- CuPN2 in I-42d, electrons: PBEsol on HSE06 bands + spin-orbit coupling drift mobility at room temperature 700 cm2/V·s, weighted mobility (T = 300 K) 170 cm2/V·s, D(300 K) 18 cm²/s, τm(300 K) 160 fs, acoustic phonon contribution to resistivity (to the nearest 5%) 5, transport effective mass at room temperature 0.39 m_0
- chalcopyrite silver aluminum telluride, electrons in the conduction band: PBEsol on HSE06 bands + spin-orbit coupling a-axis drift mobility (300 K) 1300 cm2/V·s, c-axis drift mobility (300 K) 1400 cm2/V·s
- wurtzite beryllium oxide, electrons in the conduction band: PBEsol on HSE06 bands drift mobility at room temperature 450 cm2/V·s, weighted mobility (T = 300 K) 200 cm2/V·s, D(300 K) 12 cm²/s, τm(300 K) 150 fs, acoustic phonon contribution to resistivity (to the nearest 5%) 50, transport effective mass at room temperature 0.59 m_0
- HZO in P21, monoclinic, electrons in the conduction band: PBEsol on HSE06 bands + spin-orbit coupling (remark: Along at least one direction, the mobility isn't converged) a-axis drift mobility (300 K) 5.7 cm2/V·s, drift mobility along the b axis at room temperature 7.6 cm2/V·s, c-axis drift mobility (300 K) 3.4 cm2/V·s
- bismuth oxyselenide in I4/mmm, tetragonal, electrons in the conduction band: PBEsol on HSE06 bands + spin-orbit coupling (remark: The power factor isn't converged with the carriers' mesh of wavevectors) a-axis drift mobility (300 K) 400 cm2/V·s, c-axis drift mobility (300 K) 150 cm2/V·s
- aluminum tetraoxycarbide in Cmc21, orthorhombic, hole carriers: PBEsol on HSE06 bands (remark: At their thermal speed the carriers would travel less than 0.5 nm between collisions, so transport in bands, which the calculation assumes, doesn't hold) drift mobility at room temperature 0.46 cm2/V·s, weighted mobility (T = 300 K) 46 cm2/V·s, D(300 K) 0.012 cm²/s, τm(300 K) 2.6 fs, acoustic phonon contribution to resistivity (to the nearest 5%) 25, transport effective mass at room temperature 10 m_0
- rutile magnesium fluoride, hole carriers: PBEsol on HSE06 bands (remark: At their thermal speed the carriers would travel less than 0.5 nm between collisions, so transport in bands, which the calculation assumes, doesn't hold) a-axis drift mobility (300 K) 3.5 cm2/V·s, c-axis drift mobility (300 K) 3.6 cm2/V·s
- ZrO2 in Pca21, holes: PBEsol on HSE06 bands + spin-orbit coupling drift mobility at room temperature 10 cm2/V·s, weighted mobility (T = 300 K) 40 cm2/V·s, D(300 K) 0.26 cm²/s, τm(300 K) 12 fs, acoustic phonon contribution to resistivity (to the nearest 5%) 10, transport effective mass at room temperature 2.1 m_0
- Zn7MgSe8 in F-43m, cubic, hole carriers: PBEsol on HSE06 bands + spin-orbit coupling drift mobility at room temperature 67 cm2/V·s, weighted mobility (T = 300 K) 77 cm2/V·s, D(300 K) 1.7 cm²/s, τm(300 K) 27 fs, acoustic phonon contribution to resistivity (to the nearest 5%) 5, transport effective mass at room temperature 0.71 m_0
- CdI2-type hafnium diselenide, hole carriers: PBEsol on HSE06 bands + spin-orbit coupling a-axis drift mobility (300 K) 110 cm2/V·s, c-axis drift mobility (300 K) 40 cm2/V·s
- tellurium trioxide in R-3c, rhombohedral, electrons in the conduction band: PBEsol on HSE06 bands drift mobility at room temperature 92 cm2/V·s, weighted mobility (T = 300 K) 35 cm2/V·s, D(300 K) 2.4 cm²/s, τm(300 K) 28 fs, acoustic phonon contribution to resistivity (to the nearest 5%) 0.00, transport effective mass at room temperature 0.53 m_0
- hexagonal germanium dioxide, hole carriers: PBEsol on HSE06 bands + spin-orbit coupling (remark: At their thermal speed the carriers would travel less than 0.5 nm between collisions, so transport in bands, which the calculation assumes, doesn't hold) drift mobility at room temperature 0.59 cm2/V·s, weighted mobility (T = 300 K) 67 cm2/V·s, D(300 K) 0.015 cm²/s, τm(300 K) 2.4 fs, acoustic phonon contribution to resistivity (to the nearest 5%) 15, transport effective mass at room temperature 7.0 m_0
- β-GaSe in P63/mmc, holes: PBEsol on HSE06 bands + spin-orbit coupling drift mobility at room temperature 110 cm2/V·s, weighted mobility (T = 300 K) 58 cm2/V·s, D(300 K) 2.8 cm²/s, τm(300 K) 25 fs, acoustic phonon contribution to resistivity (to the nearest 5%) 5, transport effective mass at room temperature 0.41 m_0
- chalcopyrite zinc germanium phosphide, electrons in the conduction band: PBEsol on HSE06 bands + spin-orbit coupling (remark: The power factor isn't converged with the carriers' mesh of wavevectors) a-axis drift mobility (300 K) 360 cm2/V·s, c-axis drift mobility (300 K) 550 cm2/V·s
- stibnite antimony trisulfide in Pnma, orthorhombic, electrons in the conduction band: PBEsol on HSE06 bands + spin-orbit coupling drift mobility at room temperature 31 cm2/V·s, weighted mobility (T = 300 K) 45 cm2/V·s, D(300 K) 0.80 cm²/s, τm(300 K) 8.3 fs, acoustic phonon contribution to resistivity (to the nearest 5%) 5, transport effective mass at room temperature 0.47 m_0
- CdZn3Te4 in P-43m, electrons: PBEsol on HSE06 bands + spin-orbit coupling drift mobility at room temperature 1200 cm2/V·s, weighted mobility (T = 300 K) 50 cm2/V·s, D(300 K) 31 cm²/s, τm(300 K) 89 fs, acoustic phonon contribution to resistivity (to the nearest 5%) 5, transport effective mass at room temperature 0.13 m_0
- corundum-type gallium oxide, electrons in the conduction band: PBEsol on HSE06 bands drift mobility at room temperature 420 cm2/V·s, weighted mobility (T = 300 K) 55 cm2/V·s, D(300 K) 11 cm²/s, τm(300 K) 63 fs, acoustic phonon contribution to resistivity (to the nearest 5%) 5, transport effective mass at room temperature 0.27 m_0
- InSiTe3 in P-31m, holes: PBEsol on HSE06 bands + spin-orbit coupling drift mobility at room temperature 230 cm2/V·s, weighted mobility (T = 300 K) 51 cm2/V·s, D(300 K) 5.9 cm²/s, τm(300 K) 40 fs, acoustic phonon contribution to resistivity (to the nearest 5%) 5, transport effective mass at room temperature 0.31 m_0
- chalcopyrite magnesium silicon phosphide, hole carriers: PBEsol on HSE06 bands + spin-orbit coupling a-axis drift mobility (300 K) 220 cm2/V·s, c-axis drift mobility (300 K) 350 cm2/V·s
- α-boron in R-3m, rhombohedral, hole carriers: PBEsol on HSE06 bands (remark: Along at least one direction, the mobility isn't converged; The power factor isn't converged with the carriers' mesh of wavevectors) drift mobility at room temperature 7000 cm2/V·s, weighted mobility (T = 300 K) 1900 cm2/V·s, D(300 K) 180 cm²/s, τm(300 K) 1100 fs, transport effective mass at room temperature 0.28 m_0, total density-of-states effective mass at room temperature 0.43 m_0
- monoclinic HfO2 in P21/c, electrons: PBEsol on HSE06 bands drift mobility at room temperature 23 cm2/V·s, weighted mobility (T = 300 K) 49 cm2/V·s, D(300 K) 0.59 cm²/s, τm(300 K) 19 fs, acoustic phonon contribution to resistivity (to the nearest 5%) 10, transport effective mass at room temperature 1.5 m_0
- 2H-tungsten disulfide in P63/mmc, hexagonal, hole carriers: PBEsol on HSE06 bands a-axis drift mobility (300 K) 820 cm2/V·s, c-axis drift mobility (300 K) 430 cm2/V·s
- LiNbO2 in P63/mmc, holes: PBEsol on HSE06 bands drift mobility at room temperature 110 cm2/V·s, weighted mobility (T = 300 K) 74 cm2/V·s, D(300 K) 2.8 cm²/s, τm(300 K) 43 fs, acoustic phonon contribution to resistivity (to the nearest 5%) 5, transport effective mass at room temperature 0.68 m_0